r²SCAN+rVV10//rev-vdW-DF2 gives SiH$_{3}$CH$_{3}$* dissociation into SiH$_{2}$CH$_{3}$* and H* on the Si-terminated (112) surface of tetragonal MoSi$_{2}$ with 5.6 preadsorbed I atoms per nm² (1.24 nm² cell) (remark: the same calculation in rev-vdW-DF2 missed its lab check on clean surfaces' barriers; the barrier may be far too high, as the path may not begin at the reactant's lowest pose; the surface itself rearranges; the layer rearranges into a higher form than its reference, and a lower one may exist; the search may have missed a lower arrangement of the layer) an energy of the activated complex relative to the reactant in the gas phase of 0.69 eV.
PBEsol on r²SCAN geometries predicts that In in an interstitial position ($\mathrm{In_{i}}$) in Ti$_{3}$SiC$_{2}$ (titanium silicon carbide) [P6$_{3}$/mmc] (remark: not checked against measurements; it pushes an atom of Si off its site) has a dissolution energy of In, referenced to bulk In of 1.89 eV.
LAK on r²SCAN geometries predicts that an H atom (neighbours Ga at 1.54 Å (which has 3 O); nearest O at 2.34 and 2.72 Å) at an O vacancy with one H 3.0 Å away (charge -1; as H on metal; the missing O was bonded to 3 Ga; the metals nearest to the vacant site are Ga at 1.5 Å, Ga at 1.8 Å, Ga at 2.3 Å, Ga at 3.2 Å and Ga at 3.5 Å) in Ga$_{2}$O$_{3}$ with an amorphous structure (remark: such values missed their lab check, which had only other elements; a learned potential made the glass; metals trap two of the electrons) has a quadrupolar coupling C_Q(²H) of 0.081 MHz and a quadrupolar asymmetry of 0.05.
DFT-r2SCAN predicts that C on O's site near the interface of amorphous HfO2 on amorphous InGa3Zn2O8 (6.8 Å into the amorphous InGa3Zn2O8 from interface 2) (remark: one site in one model; one charge is only metastable; the glass itself may hold the carrier; includes a wider rearrangement of the stack; an unsure charge correction; its depth differs with its charge; the same calculation in HSE06 missed its lab check) has a (+4/+3) charge transition level above the VBM of amorphous InGa$_{3}$Zn$_{2}$O$_{8}$ of 2.56 eV.
LAK on r²SCAN geometries gives Tl-substituted InSb (F-43m, 3.12% Tl occupancy on the In site, 4.5×10²⁰ cm⁻³) (periodic array of neutral dopants, at the undoped r2SCAN+rVV10 lattice, no spin-orbit coupling) (remark: not checked against measurements) a free carriers per dopant in the host bands of 0.00.
rev-vdW-DF2 gives the reaction CH3CH(CH2)CH3* → CH3C(CH2)CH3* + H* on Al-terminated θ-CuAl2(001) precovered with 2.7 (Cp) per nm² (1.83 nm² cell) (remark: this method missed its lab check on clean surfaces' barriers; the layer rearranges into a higher form than its reference, and a lower one may exist; it binds differently on the clean surface; the clean surface's cell may differ in width) a ΔΔE_TS (covered − clean, each vs. gas phase) of 1.20 eV.
DFT-HSE06 gives S on O's site next to interstitial F in α-quartz SiO2 [P3221] (charge 0, spin 1/2, about C1 symmetry, nucleus: O with 2 Si at 1.61 to 1.62 Å, 2.88 Å from the atom with the most spin) a smallest-magnitude principal value of the ¹⁷O hyperfine tensor of -10.4 MHz, a ¹⁷O A-tensor eigenvalue of intermediate magnitude of -10.5 MHz, a ¹⁷O HFC principal value A$_{ii}$ (greatest in magnitude) of -21.2 MHz and a core-polarization contribution to the ¹⁷O isotropic hyperfine coupling constant of 2.50 MHz.
r²SCAN+rVV10 gives the reaction Ti-O + HCl → Ti-Cl + H-O of one molecule with one Ti-O bond in amorphous-phase TiO$_{2}$ (at one 1.92 Å bond picked as typical, with the attacked Ti bonded to 6 O, and the leaving O to 3 Ti at angles of 102° and 160° to the bond) (remark: this method missed its lab check on reaction energies; a learned potential made the glass; other bonds change too; the search is unsure in glasses with a metal; the molecule splits at another bond first; the attacked bond doesn't fully break) a reaction energy relative to the gas-phase molecule and the pristine glass (negative = exothermic) of 1.13 eV.
optB88-vdW//rev-vdW-DF2 gives adsorbed SiH$_{3}$Cl on NiSi(111) (mixed Ni/Si termination, CO precoverage 8.6 nm⁻²) (1.16 nm² cell) (remark: the same calculation in rev-vdW-DF2 missed its lab check on clean surfaces; the surface itself rearranges) an E$_{ads}$ (negative if bound) of -0.53 eV and an adsorption energy penalty vs. the clean surface (positive = weaker binding) of -0.12 eV.
r²SCAN+rVV10 on r²SCAN geometries predicts that cleavage along a (111) plane doped with Te at Rh sites in Rh (rhodium) [Fm$\bar{3}$m] (4.0 Te per nm² or 1 per 4 primitive cells of the plane, neutral cell, cut between atomic planes 2.19 Å apart) (remark: not checked against measurements) has a rigid ΔW$_{sep}$ per Te atom (doped minus pure crystal) of -1.89 eV, a critical stress σ$_{c}$ for rigid cleavage, estimated at the r²SCAN peak-stress opening of 28.0 GPa and a relative shift of the maximum traction from the pure-crystal value, estimated at the opening of maximum traction in r2SCAN of -24.5 %.
ωB97M-V//ωB97X-D3(BJ) predicts that gaseous PtCl(cod) (name: chloro(1,5-cyclooctadiene)platinum) (remark: not checked against measurements) has an adiabatic ionisation potential (AIP) of 6.76 eV.
PBEsol ΔSCF on r²SCAN+rVV10 geometries predicts that an O atom (bonded to C and Hf, and to Hf of the surface; one of 2 alike) of intact adsorbed Hf(OtBu)4 on OH-terminated m-HfO$_{2}$($\bar{1}$11) (terminal OH: 2.3 nm⁻², bridging OH: 2.3 nm⁻²) (coverage 0.57 per nm²) (remark: its lab check passed, but had no case like this) has an O 1s binding energy (referenced to the vacuum level of the adsorbate-free surface, calibrated to one measured line) of 536.13 eV and an O 1s chemical shift referenced to the substrate's own O 1s line of 0.78 eV.
r²SCAN+rVV10 predicts that the etch step CH3F(g) → CH3 (on 1 O) + F (on 1 Al) (CH3F breaking its C-F bond) on pristine (1$\bar{1}$02) facet of α-Al$_{2}$O$_{3}$ (1.22 nm² cell) has an outward supercell dipole with surface-bound products minus that of the starting surface of -0.14 e Å.
r²SCAN+rVV10 predicts that W(NtBu)2(NMe2)2 adsorbed on hydroxylated rutile SnO2(110), with 4.7 terminal OH and 4.7 bridging OH per nm² (coverage 0.58 per nm², intact) (remark: the gap nearly closes, so it's sensitive to the cell and method; at best metastable, as a reacted form is lower in r2SCAN+rVV10) has a deformation energy of the substrate of 0.05 eV, an adsorbate distortion energy of 0.09 eV, an interaction energy between the distorted adsorbate and distorted surface of -1.10 eV and a nonlocal dispersion contribution to the adsorption energy of -0.78 eV.
ωB97M-V//r²SCAN+rVV10 gives the ligand transfer F* + AlCl(CH3)2 → Cl* + AlF(CH3)2, which hands Cl to a top Hf atom (originally bonded to 6 F) on ($\bar{1}$11) facet of HfF$_{4}$ (1.78 nm² cell) (remark: r2SCAN+rVV10 missed its lab check on barriers; a higher saddle may lie on the way; a lower path may exist) an intrinsic activation energy (relative to the adsorbed reactant) of 0.12 eV, a transition state energy with respect to the separated reactants of -1.58 eV and an energy barrier of the back reaction from the adsorbed products of 0.09 eV.
HSE06 on r²SCAN geometries predicts that an O atom (bonded to 2 In and 1 Ga; 3.85 Å from the defect) at two interstitial H from a split H2 (charge 0; as one H on metal and a hydroxyl; the metals nearest to either H are In at 1.9 Å, In at 2.4 Å, Ga at 2.4 Å, In at 2.5 Å and In at 2.9 Å) in In-Ga-O in the amorphous phase (In:Ga at. ratio 3:1) (remark: such values missed their lab check; a learned potential made the glass) has a ¹⁷O C_Q of 3.92 MHz.